Simulation summary

- cubic BN, O interstitial defect (O(i)), atoms exchanged with reservoirs of the pure elements: r²SCAN with HSE06 band edges (remark: a lower state may be missing; not checked against measurements) defect formation enthalpy with the Fermi energy at midgap 6.56 eV, energetically most favorable charge state, Fermi level halfway between VBM and CBM 0.00 e